DFT results

Ba4MgAg in P4/mmm / r2SCAN meta-GGA / real part of the dielectric function at 633 nm -3.0 / imaginary dielectric function ε2(633 nm) 7.2
SmAgS2 in P43212 / r2SCAN meta-GGA / ⟨V_Bader⟩(Ag) 21.9 Å³ / ⟨V_Bader⟩(Sm) 17.8 Å³ / ⟨V_Bader⟩(S) 28.2 Å³
Sb8Se3 in R-3m / r2SCAN+rVV10 / ⟨V_Bader⟩(Sb) 29.2 Å³ / ⟨V_Bader⟩(Se) 29.3 Å³
Sc3Fe7Al2 in R-3m / r2SCAN meta-GGA / stiffness matrix element C11 220 GPa / stiffness matrix element C12 72.3 GPa / stiffness matrix element C13 50.1 GPa / stiffness matrix element C33 227 GPa / stiffness matrix element C44 64.7 GPa / stiffness matrix element C14 6.3 GPa
Ir5AuZn6 in Immm / r2SCAN meta-GGA / nearest-neighbour Ir–Zn distance 2.58 angstrom / nearest-neighbour Au–Zn distance 2.65 angstrom
Co2MoGa in Fm-3m / r2SCAN meta-GGA / reflectivity for light of wavelength 450 nm 64 % / reflectivity for light of wavelength 550 nm 65 % / reflectivity for light of wavelength 633 nm 61 % / reflectivity for light of wavelength 650 nm 59 %
Ti4FeSi in P4/mcc / r2SCAN meta-GGA / resistivity × MFP, worst axis 46.8 ×10⁻¹⁶ Ω m²
Ni9GeAs2 in P4/mmm / r2SCAN meta-GGA / interband contribution to ε2 at 3 eV 9.9 / interband contribution to ε2 at 5 eV 9.4
Cs3ScNp2Se6 in C2/m / r2SCAN+rVV10 / magnetic moment at the Sc site 0.05 Bohr magnetons / magnetic moment at the Np site 3.72 Bohr magnetons
Cu5Si2S7 in C2 / r2SCAN meta-GGA / resistivity × MFP, worst axis 67.3 ×10⁻¹⁶ Ω m²
BaCuF4 in Cmc21 / r2SCAN shifted to the HSE06 gap / refractive index at 589 nm for light polarized along a 1.52 / nb(589 nm) 1.58 / refractive index along the c axis at 589 nm 1.59
SrCe(PO4)2 in C2/m / r2SCAN + spin-orbit coupling / spin-splitting energy ΔE (VB) 0.00 meV / spin-splitting coefficient αVB 0.00 eV Å / conduction band spin-splitting energy 0.00 meV / conduction-band spin-splitting constant α 0.00 eV Å
SrAu3Ga4 in P4/mmm / r2SCAN meta-GGA / reflectivity for light of wavelength 450 nm 63 % / reflectivity for light of wavelength 550 nm 70 % / reflectivity for light of wavelength 633 nm 71 % / reflectivity for light of wavelength 650 nm 69 %
Y6Mg5Au in Cmmm / r2SCAN meta-GGA / stiffness matrix element C44 41.3 GPa / stiffness matrix element C55 42.6 GPa / stiffness matrix element C66 14.4 GPa
YGa2Ge2 in P-3m1 / r2SCAN meta-GGA / main component Vzz of the EFG tensor at Ge -3.83 ×10²¹ V/m² / EFG asymmetry parameter η at the Ge site 0.00 / modulus of the germanium nuclear quadrupole coupling e²Qq/h 18.1 MHz / highest nuclear quadrupole resonance frequency of germanium 3.02 MHz
CeNpS3 in Pnma / r2SCAN meta-GGA / nearest-neighbour Np–S distance 2.83 angstrom / nearest-neighbour Ce–S distance 2.85 angstrom
Li7USe6 in R3 / r2SCAN meta-GGA / electron density-of-states effective mass 14 m_e / electron effective density of states (Nc) at 300 K 1.3e+21 cm^-3 / energy of the next same-spin conduction band above the lowest conduction band 0.02 eV / effective hole mass for density of states calculations 21 m_e / NV (300 K) 2.5e+21 cm^-3 / energy separation to the next valence band of the same spin 0.17 eV
Ba2YPuS6 in P21/c / r2SCAN+rVV10 / distance to the convex hull 75 meV per atom / cohesive energy (E_coh) 5.22 eV per atom / crystallographic density Dx 4.91 g/cc / spin-orbit-corrected formation energy per atom -2.146 eV per atom
C3HAg2N3O3 in C2/c / r2SCAN+rVV10 / Ag 4d PDOS per atom integrated over occupied states 9.8 / occupied Ag 4d band centre relative to the VBM -2.46 eV / C 2p PDOS per atom integrated over occupied states 1.6 / occupied C 2p band centre relative to the VBM -7.24 eV / O 2p PDOS per atom integrated over occupied states 4.7 / occupied O 2p band centre relative to the VBM -4.07 eV
Y2Cu3Sn6 in I4mm / r2SCAN meta-GGA / Sn 5p PDOS per atom integrated over occupied states 2.8 / occupied Sn 5p band center relative to the Fermi level -3.08 eV
LiNpAsO in P4/nmm / HSE06 hybrid DFT / calculated band gap in one spin channel 1.25 eV
AgMg2InTe4 in I-42m / r2SCAN+rVV10 / nearest-neighbour Mg–Te distance 2.78 angstrom / nearest-neighbour Ag–Te distance 2.79 angstrom / nearest-neighbour In–Te distance 2.80 angstrom
CmO2 in Fm-3m / r2SCAN meta-GGA / volume per atom 13.3 Å³/atom
Li2Ba2PuO6 in R-3m / r2SCAN meta-GGA / ab-plane effective electron mass 27 m_e